Simulation summary

- a Si dangling bond (backed by three O) near the interface of SiO2 on Si(001), 3.1 Å into the amorphous SiO2 from interface 1, total charge 0, reaction: Si-H + H2O → Si-OH + H2: HISS (remark: one path at one site in one model; not checked against measurements) E(initial) w.r.t. isolated passivated site (q = 0) + gas-phase H2O -0.32 eV, E(TS) w.r.t. isolated passivated site (q = 0) + gas-phase H2O 1.54 eV, final-state energy EFS measured from the neutral passivated site and gas-phase H2O at infinite separation -1.06 eV
- Si dangling bond with two Si and one O back bonds near the Si(001)/HfSiO4 interface, 0.6 Å into the Si from interface 2, the lower (001) face of Si against HfSiO4, total charge 0, reaction: Si-F + H2O → Si-OH + HF: r2SCAN (remark: one path at one site in one model; not checked against measurements) E(initial) w.r.t. isolated passivated site (q = 0) + gas-phase H2O -0.75 eV, E(TS) w.r.t. isolated passivated site (q = 0) + gas-phase H2O 1.20 eV, final-state energy EFS measured from the neutral passivated site and gas-phase H2O at infinite separation 0.17 eV